compound & space group & system & theory & remark & result & measured \\
\hline
Rh2Co3 & I4/mmm & - & LDA & - & N(E) within ~0.4 eV of EF 1.470 states/eV per atom; spin polarization near the Fermi level -15.99 %; largest single-site spin moment (m_max) 1.575 μ_B & - \\
Ta2ZrSi2C5 & P3m1 & - & PET-MAD-S 1.6 (machine-learned potential) & without LO-TO splitting & ω_max(Γ) 813 cm-1 & - \\
In3GaP3As & Pm & at 6 GPa & HSE06 & - & calculated lowest direct bandgap 1.631 eV & - \\
CsKLi2ZrSe4 & P2 & - & PET-OMAD-S (machine-learned potential) & - & incompressibility 15 GPa & - \\
MgPb2Ge2S5 & R3m & in the unit cell of MgPb2Sn2S5 & PBEsol & - & average distance from each atom to its closest neighbor 2.755 Å; average Ge-site bond length (6 nearest neighbors) 2.783 Å & - \\
AuNi2In & F222 & - & SevenNet-0 (machine-learned potential) & - & atomic volume 15.1 Å3/atom & - \\
TiTaAl6 & P4/mmm & - & HISS & - & calculated energy band gap 0.00 eV & - \\
HfZrTiN3 & P-3m1 & - & HSEsol & - & atomic volume 10.7 Å3/atom & - \\
BaSrSn2Te4 & P2/m & - & PET-OMat-S (machine-learned potential) & - & formation enthalpy -0.98 eV/atom & - \\
Sn2Sb2Se5 & Cm & - & LDA & - & formation enthalpy -0.26 eV/atom & Sn2Sb2Se5 (phase not stated): formation enthalpy = -338.6 kJ/mol (298 K, EMF) \\
Ag3AuInSn & P3m1 & - & PBEsol & - & formation enthalpy 0.00 eV/atom & - \\
MgHfSiO5 & Cc & - & PBEsol & - & incompressibility 113 GPa & - \\
Cd4SnSe5 & I4/mmm & - & r2SCAN+SOC & - & formation enthalpy -0.60 eV/atom & - \\
TiV2Co6Sn3 & Immm & at 8 GPa & LDA & - & net spin moment 0.53 μB/atom & - \\
Ca4AsP11 & P1 & - & r2SCAN+D4+SOC & - & calculated energy band gap 1.30 eV & - \\
ScPt2Si2 & I4/mmm & - & WC & - & N(E) within ~0.2 eV of EF 0.616 states/eV per atom & - \\
Cs2FBr & R-3m & - & HSE06 & - & lattice constant a 4.664 Å; c-axis lattice parameter 23.71 Å; mass density 4.069 g/cm^3; average distance from each atom to its closest neighbor 3.244 Å & - \\
W4Nb & P-1 & - & PBEsol & - & atomic volume 16.0 Å3/atom & - \\
NbRuSi & P-6m2 & - & rev-vdW-DF2 & - & θD from elastic constants 438.2 K & - \\
CaAg & Cmcm & - & PBEsol & - & lowest zone-centre optic mode frequency (negative when imaginary) 78.76 cm-1 & - \\
Ba2LuFeO6 & Fm-3m & - & r2SCAN-L & not the ground state & atomic volume 13.5 Å3/atom & - \\
CdO2 & Pa-3 & on the lattice of ZnO2 & HSE06 & without LO-TO splitting & ω_max(Γ) 1132 cm-1 & - \\
WRu2 & P-1 & - & HSE06 & - & incompressibility 326 GPa & - \\
ZrHfCN & I-4m2 & - & HISS & - & calculated energy band gap 0.00 eV & - \\